## Cu4Ni2SiGeO10 (space group Cm, #8), +2.25% uniaxial strain along [001]
OFR2 results
DOS near E_F (about ±0.4 eV): 0.307 states/eV per atom
spin polarisation in the vicinity of the Fermi level: 6.45 %
maximum local spin moment: 1.595 Bohr magnetons

## body-centered tetragonal tin (space group I4/mmm, #139)
SevenNet-l3i5 (machine-learned potential) results
elastic modulus C44: 1.41 GPa
Poisson's ratio (Hill): 0.469
polycrystalline longitudinal elastic wave velocity v_l: 2.637 km/s
polycrystalline shear wave velocity: 0.638 km/s
Debye temperature Θ_D from the average sound velocity: 71.34 K
experimental value: Sn (I41/amd): longitudinal speed of sound 3380 m/s, or 3.38 km/s (293 K), transverse speed of sound 1.67 km/s (293 K, isotropic solid), Debye temperature 196 K (calorimetric); Sn (tetragonal, I41/amd): Poisson's ratio 0.33 (298 K)

## Nb2V2C3 (space group C2/m)
PBEsol results
ΔH_f: -0.65 eV atom⁻¹

## HgBe3S3Te (space group R3m)
SOGGA results
lowest q = 0 optical phonon frequency ν_opt (minus sign if imaginary): 15.44 cm^-1

## PbSn2Se3 (space group Immm), +1.5% biaxial strain in the (001) plane
HSE06 results
calculated VBM–CBM gap: 0.00 eV

## Sn2Ge3S5 (space group Immm, #71)
MS-B86bl results
cell volume per atom: 21.8 Å³ per atom

## ZrTiCrC (space group P-6m2, #187)
PBEsol results
ΔH_f: -0.11 eV atom⁻¹

## Li4SrCS (space group P-6m2, #187)
r²SCAN results
ΔH_f: -0.26 eV atom⁻¹

## BaSc2Al2O7 (space group P6_3/m, #176), at 4.5 GPa
MACE-MPA-0 (machine-learned potential) results
elastic modulus C44: 59.80 GPa
Poisson's ratio (Hill): 0.306
polycrystalline longitudinal elastic wave velocity v_l: 7.509 km/s
polycrystalline shear wave velocity: 3.973 km/s
Debye temperature Θ_D from the average sound velocity: 556.3 K

## VNi2Al (space group P4/mmm)
HSE06 results
remark: without LO-TO splitting
highest phonon wavenumber at q = 0 (without LO–TO splitting): 336 cm^-1

## In2C3N6 (space group C2/m)
PBEsol results
ΔH_f: 0.12 eV atom⁻¹

## ScGaO3 (space group P6_3/mmc, #194)
PBEsol results
lowest q = 0 optical phonon frequency ν_opt (minus sign if imaginary): 71.36 cm^-1
relative permittivity ε_r (electronic contribution, averaged over directions): 4.816
polarization-averaged long-wavelength refractive index: 2.195
optical birefringence (extraordinary minus ordinary): -0.076

## BaGa4O7 (space group Pmn21), -1% biaxial strain in the (001) plane
HSE06 results
a-axis length: 13.13 Å
cell length b: 5.252 Å
lattice parameter c: 5.068 Å
density: 5.020 g/cm^3
average nearest-neighbor distance: 1.884 Å
shortest bond length from O to its first coordination sphere: 1.806 Å

## Pd3In (space group Pm-3m, #221), +0.8% uniaxial strain along [111]
r²SCAN results
cell volume per atom: 16.1 Å³ per atom

## Ga8As7Sb (space group R3, #146)
MACE-MPA-0+D3(BJ) (machine-learned potential) results
cell volume per atom: 21.7 Å³ per atom

## Nb2MoReSe8 (space group P3m1, #156), -3% biaxial strain in the (0001) plane
rev-vdW-DF2 results
DOS near E_F (about ±0.4 eV): 0.578 states/eV per atom